## Sr2Pd4GeAs3 in C222, #21, La-for-Sr substitution, 1 of 6 replaced
r²SCAN+rVV10 results
density of states within about 0.4 eV of the Fermi level: 0.481 states/eV per atom